First-principles data

Formula & Symmetry & Case & Functional & Result \\
\hline
Y2ScAlO6 & R-3 & (11-20) surface, 10.9 Å film & DFT (r2SCAN) & average nearest-neighbour interatomic distance 1.974 Å; height difference between the highest and lowest nuclei in the film 9.956 Å; shortest interatomic distance 1.816 Å \\
Mo₁₃V₂ (100) surface & P1̄ & slab thickness = 10.2 Å & DFT (r2SCAN) & average nearest-neighbour interatomic distance 2.570 Å; height difference between the highest and lowest nuclei in the film 9.404 Å; shortest interatomic distance 2.470 Å \\
α-TeVO₄ (001) surface & - & slab thickness = 6.0 Å & DFT (r2SCAN) & average nearest-neighbour interatomic distance 1.794 Å; height difference between the highest and lowest nuclei in the film 4.551 Å; shortest interatomic distance 1.593 Å \\
IrGe (110) surface & Pnma & slab thickness = 6.0 Å & DFT (PBEsol) & average nearest-neighbour interatomic distance 2.411 Å; height difference between the highest and lowest nuclei in the film 4.943 Å; shortest interatomic distance 2.376 Å \\
NpAsTe (100) surface & P4/nmm & slab thickness = 8.1 Å & DFT (PBEsol) & average nearest-neighbour interatomic distance 2.858 Å; height difference between the highest and lowest nuclei in the film 6.704 Å; shortest interatomic distance 2.675 Å \\
MnCrVTi (110) surface & F4̄3m & slab thickness = 8.2 Å & DFT (r2SCAN) & average nearest-neighbour interatomic distance 2.426 Å; height difference between the highest and lowest nuclei in the film 6.367 Å; shortest interatomic distance 2.350 Å \\
V₂Al₂O₇ (001) surface & C2/c & slab thickness = 4.8 Å & DFT (r2SCAN) & average nearest-neighbour interatomic distance 1.758 Å; height difference between the highest and lowest nuclei in the film 3.938 Å; shortest interatomic distance 1.730 Å \\
Au₂GeBi₂ (010) surface & P1̄ & slab thickness = 12.0 Å & DFT (PBEsol) & average nearest-neighbour interatomic distance 2.707 Å; height difference between the highest and lowest nuclei in the film 10.45 Å; shortest interatomic distance 2.516 Å \\
CaBa₅ & - & film with its surfaces parallel to the (101̄0) planes, t_film ≈ 13 Å, surface ∥ parent {11-20}_hex, Sr replacing the outermost Ba & DFT (PBEsol) & average nearest-neighbour interatomic distance 4.130 Å; height difference Δz between the highest and lowest atoms 10.58 Å; minimum distance d_min from a substitution site to any atom in the rest of the slab 4.095 Å \\
Al₄Pd₅Ta (110) surface & P4/mmm & slab thickness = 8.4 Å & DFT (r2SCAN) & average nearest-neighbour interatomic distance 2.574 Å; height difference between the highest and lowest nuclei in the film 6.495 Å; shortest interatomic distance 2.458 Å \\
ZrHfS₂Se₂ & P2₁/m & isolated sheet, 4 ML & HSE06+D3 & average nearest-neighbour interatomic distance 2.577 Å; height difference Δz between the highest and lowest atoms 21.62 Å; average spacing between adjacent layers 6.145 Å \\
Ga₂In₄Te₃Se₃ & Cm & isolated sheet, layer number N = 1 & HSE06+D3 & average nearest-neighbour interatomic distance 2.633 Å; height difference Δz between the highest and lowest atoms 5.382 Å; unit-cell edge length a 4.086 Å; b lattice parameter 21.29 Å \\
ZrNa₂TeO₆ (112̄0) surface & R3̄ & slab thickness = 8.3 Å & hybrid DFT (HSE06) & average nearest-neighbour interatomic distance 1.967 Å; height difference between the highest and lowest nuclei in the film 7.713 Å \\
Co₂NbScSb₂ (110) surface & Pmn2₁ & slab thickness = 11.3 Å & hybrid DFT (HSE06) & average nearest-neighbour interatomic distance 2.463 Å; height difference between the highest and lowest nuclei in the film 10.61 Å; shortest interatomic distance 2.305 Å \\
Co₂CdF₆ (101̄1) surface & P3̄1m & slab thickness = 13.2 Å & hybrid DFT (HSE06) & average nearest-neighbour interatomic distance 2.035 Å; height difference between the highest and lowest nuclei in the film 12.36 Å; shortest interatomic distance 1.946 Å \\
ZrMgSb (001) surface & I4/mmm & slab thickness = 14.7 Å & DFT (r2SCAN) & average nearest-neighbour interatomic distance 3.007 Å; height difference between the highest and lowest nuclei in the film 11.97 Å; shortest interatomic distance 2.884 Å \\
Al₃Co (112̄0) surface & P3̄m1 & slab thickness = 8.4 Å & DFT (r2SCAN) & average nearest-neighbour interatomic distance 2.457 Å; height difference between the highest and lowest nuclei in the film 6.976 Å; shortest interatomic distance 2.320 Å \\
SnTa₂Se₄ (100) surface & Imm2 & slab thickness = 6.8 Å & DFT (r2SCAN) & average nearest-neighbour interatomic distance 2.577 Å; height difference between the highest and lowest nuclei in the film 5.566 Å; shortest interatomic distance 2.492 Å \\
Sn₄AgAuPd₂ (112̄0) surface & P3̄m1 & slab thickness = 10.4 Å & DFT (r2SCAN) & average nearest-neighbour interatomic distance 2.689 Å; height difference between the highest and lowest nuclei in the film 8.406 Å; shortest interatomic distance 2.608 Å \\
RuMo₈ (110) surface & I4/mmm & slab thickness = 19.8 Å & DFT (r2SCAN) & average nearest-neighbour interatomic distance 2.666 Å; height difference between the highest and lowest nuclei in the film 17.73 Å; shortest interatomic distance 2.589 Å \\
Ag2HgGeS2Se2 & Fmm2 & (110) surface, 8.6 Å film & hybrid DFT (HSE06) & average nearest-neighbour interatomic distance 2.352 Å; height difference between the highest and lowest nuclei in the film 9.520 Å; shortest interatomic distance 2.179 Å \\
AlSc₂Y₂N₅ (100) surface & C2/m & slab thickness = 4.7 Å & DFT (r2SCAN) & average nearest-neighbour interatomic distance 2.034 Å; height difference between the highest and lowest nuclei in the film 3.354 Å; shortest interatomic distance 1.873 Å \\
BaCd2 & Imma & (110) surface, 11.0 Å film & DFT (r2SCAN) & average nearest-neighbour interatomic distance 3.137 Å; height difference between the highest and lowest nuclei in the film 10.05 Å; shortest interatomic distance 2.929 Å \\
AuKSe (100) surface & Cmcm & slab thickness = 9.7 Å & hybrid DFT (HSE06) & average nearest-neighbour interatomic distance 2.720 Å; height difference between the highest and lowest nuclei in the film 6.687 Å; shortest interatomic distance 2.432 Å \\